Simulation summary

Crystal; Space group; System; Functional; Result
Fe6B5C; No. 38; -; DFT-r2SCAN; cell volume per atom 8 A^3/atom
Co12Zn3InN3; No. 160; H_i center; DFT-r2SCAN; "binding energy for single-H insertion -0.32 eV; relaxation volume of one H interstitial 2.5 Å^3; net cell magnetic moment change ΔM for one added H atom -0.98 Bohr magnetons; net magnetic moment reduction caused by one added H atom 0.98 Bohr magnetons"